Computed values

Within optB88-vdW//rev-vdW-DF2, adsorbed RuF4 on Ru(0001) (remark: the same calculation in rev-vdW-DF2 missed its lab check; some starts fell apart, so it may be short-lived) is found to have an adsorbate binding energy (negative = attractive) of -4.19 eV and a formation energy referenced to solid Ru and gas-phase HF and H2 of -0.47 eV. Within r2SCAN+rVV10, an inhibitor layer of butylsilane (bound by SiH3(nBu) + H* → SiC4H11* + H2) on amorphous Al2O3 with 7.2 OH per nm² (1.11 nm² cell, 0.9 molecules per nm²) (remark: one patch of a glass that a learned potential made; sensitive to the site; the slab has a lower form) is found to have a highest occupied state of the slab referenced to the vacuum level of -6.58 eV and a slab CBM position on the absolute (vacuum) energy scale of -2.02 eV. N on O's site in amorphous InGaZnO4 (cooled at 270 K/ps) (at an O site originally bonded to Ga at 1.87 Å, Zn at 2.03 Å, Zn at 2.05 Å, In at 2.26 Å) was studied in DD-PBE0 (remark: a learned potential made the glass; not checked against measurements, and a related check on crystals missed; a single hole may be bound too weakly; one site in one model), where its donor level (1+/0) below Ec equals 1.02 eV, its acceptor level (0/1−) below Ec equals 2.06 eV, its donor level (1+/0) above Ev equals 2.48 eV and its acceptor level (0/1−) above Ev equals 1.44 eV. Within transition-state theory on r2SCAN+rVV10, the reaction O-H* + Ru(tmm)(CO)3 → O-Ru(CO)3(tmm·H)* (Ru(tmm)(CO)3 = tricarbonyl(trimethylenemethane)ruthenium) at a full inhibitor layer of (dimethylamino)trimethylsilane (bound by SiMe3(NMe2) + H* → SiC3H9* + C2H7N; 2.8 per nm²), less one molecule per cell, on amorphous SiO2 with 4.1 OH/nm² (1.45 nm² slab cell, gas phase at 10 Pa) (remark: not checked against measurements; one patch of a glass that a learned potential made; the slab has a lower form; with estimated vibrations) is found to have an Arrhenius activation energy for reaction from the adsorbed state (250 °C) of 1.59 eV, a log10(A / s⁻¹) for the reaction from the adsorbed state at 250 °C of 11.9, a lg(k/s⁻¹) for the reaction starting from the adsorbed state, 250 °C of -3.4, a lg(k_rev/s⁻¹), T = 250 °C of 1.8 and a log10(r_fwd / s⁻¹) per site at 250 °C, reverse reaction neglected of -11.5. the splitting of surface-bound SiH2I2 into adsorbed SiH2I and one iodine adatom on the silicon-terminated (112) face of tetragonal MoSi2 precovered with 12.1 oxygen atoms per square nanometer (1.24 nm² surface supercell) was studied in rev-vdW-DF2 (remark: the layer has a lower arrangement that the search missed; the barrier may be too high, as the path starts above the reactants' lowest state; the surface itself rearranges; the layer rearranges into a higher form than its reference, and a lower one may exist; may include a further rebuilding of the surface), where its stretched Si-I bond length in the TS geometry (bond breaking) equals 2.67 Å, its ν‡ (magnitude of the imaginary frequency, fixed slab) equals 99 cm⁻¹, its q_Bader(ads) at the TS equals 0.07 e and its zero-point energy correction to the forward activation energy equals -0.04 eV. A C atom (bonded to 2 H and 2 C; 2.9 Å above the adsorbate-free surface's top heavy atom) of intact adsorbed butanal on pristine TiN (100) facet (0.86 nm⁻² coverage) was studied in r2SCAN ΔSCF on r2SCAN+rVV10 geometries (remark: its lab check passed, but had no case like this; the hole is probably overscreened in this small cell), where its C 1s binding energy (referenced to the Fermi level, calibrated to one measured line) equals 285.58 eV. Within r2SCAN, Al diffusion along the coincidence interface of Cu(111) with β-Si3N4(0001) (near-coincidence 9:1 cell, rotated through 0°, Si3N4 layer under -0.3% and -0.3% in-plane strain) (remark: this method missed its lab check; an idealized interface) is found to have a segregation energy relative to the most stable site in bulk Cu (negative = favourable) of -0.28 eV. A recoiling Si atom in Si (space group Fd-3m) (bonded to 4 Si, 144-atom cell at 0 K, kicked along [0.29 0 -1], 44° from pointing at a bonded neighbour, on a line that passes 1.4 Å from the Si atom 4.3 Å ahead) was studied in r2SCAN molecular dynamics, where its peak kinetic energy of the most energetic secondary recoil for a primary recoil of 6.91 eV equals 1.2 eV, its peak kinetic energy of the most energetic secondary recoil for a primary recoil of 9.95 eV equals 2.7 eV, its peak kinetic energy of the most energetic secondary recoil for a primary recoil of 11.9 eV equals 2.0 eV, its peak kinetic energy of the most energetic secondary recoil for a primary recoil of 14.3 eV equals 2.3 eV, its peak kinetic energy of the most energetic secondary recoil for a primary recoil of 17.2 eV equals 3.6 eV and its peak kinetic energy of the most energetic secondary recoil for a primary recoil of 20.6 eV equals 5.1 eV.